Calculated properties

compound; case; method; remark; result
HBr-adsorbed a-InGaZnO4 (1.7 HBr/nm², initially bare surface); 1.16 nm² cell; r2SCAN+rVV10; "a rebuilt layer, which a real surface needn't reach; one patch of a glass that a learned potential made"; "valence band maximum of the slab's upper half relative to vacuum -7.15 eV; local LUMO energy in the slab's upper half (vacuum level as zero) -5.40 eV"
α-quartz silica; (F_O–V_O) defect complex, in its lowest form at each charge; DFT-r2SCAN; "the supercell may bias an open shell's anisotropy; not checked against measurements"; "lowest eigenvalue of the elastic dipole tensor in charge state 0 (positive for lattice expansion) -6.9 eV; P2 (q = 0), elastic dipole tensor eigenvalue with P1 ≤ P2 ≤ P3 (positive for expansion) 0.6 eV; highest principal component of the elastic dipole tensor, P_max (charge state 0, positive for expansion of the host) 6.9 eV"